Computed values

When NiTi3 (space group R-3m) (on the lattice of NiAl3) is calculated with DFT-PBEsol, the mean distance to the nearest neighbour is 2.572 Å and the mean distance from the Ti site to its first shell of neighbours is 2.694 Å.